{"formula": "H-terminated Ge(100)-(2×1) (one H per dimer atom)", "case": "etch step (*Ge)2(*GeH)GeCl + HF(g) → (*Ge)2GeClF + *GeH2 (HF breaking the Ge-Ge dimer bond), 1.28 nm² cell", "xc": "transition-state theory on r2SCAN+rVV10", "remark": "this method missed its lab check on barriers", "log10 reaction rate (s⁻¹ per free site, from gas, 1 Torr, 25 °C)": -15.1, "log10 reaction rate (s⁻¹ per free site, from gas, 1 Torr, 250 °C)": -7.2, "log10 reaction rate (s⁻¹ per free site, from gas, 1 Torr, 600 °C)": -2.9, "log10 of the rate constant in s⁻¹ for reaction from the adsorbed state at 25 °C": -11.7, "log10 of the rate constant in s⁻¹ for reaction from the adsorbed state at 250 °C": -1.3, "log10 of the rate constant in s⁻¹ for reaction from the adsorbed state at 600 °C": 4.2}
{"formula": "hydroxylated α-cristobalite SiO2(101) with 4.9 single silanols per nm²", "case": "reaction O-WF5* + H2 → O-WHF4* + HF (co-reactant's ligand exchange; following O-H* + WF6 → O-WF5* + HF; the grafted W is bonded to one O of the surface), 1.63 nm² cell", "xc": "transition-state theory on r2SCAN+rVV10", "remark": "this method missed its lab check on barriers", "base-10 logarithm of the per-site rate (s⁻¹, per free site) of barrier crossing from the gas at 1 Torr and 100 °C": -19.2, "base-10 logarithm of the per-site rate (s⁻¹, per free site) of barrier crossing from the gas at 1 Torr and 200 °C": -14.4, "base-10 logarithm of the per-site rate (s⁻¹, per free site) of barrier crossing from the gas at 1 Torr and 300 °C": -11.3, "base-10 logarithm of the per-site rate (s⁻¹, per free site) of barrier crossing from the gas at 1 Torr and 400 °C": -9.1}
{"formula": "silicon (001)-2x1 passivated with chlorine except at the sites involved", "case": "reaction P(SiH3)3(g) → P(SiH3)2* + SiH3* (dissociative adsorption) at the two atoms of one dimer (bare Si and bare Si), 2.36 nm² cell", "xc": "transition-state theory on HSE06-D3(BJ)//r2SCAN+rVV10", "remark": "r2SCAN+rVV10 missed its lab check on barriers", "log10 reaction rate (s⁻¹ per free site, from the gas, 1 Torr, 1000 °C)": 3.8, "log10 of the rate constant (s⁻¹) for reaction from the adsorbed state at 400 °C": 10.0, "log10 of the rate constant (s⁻¹) for reaction from the adsorbed state at 600 °C": 10.6, "log10 of the rate constant (s⁻¹) for reaction from the adsorbed state at 800 °C": 10.9, "log10 of the rate constant (s⁻¹) for reaction from the adsorbed state at 1000 °C": 11.2}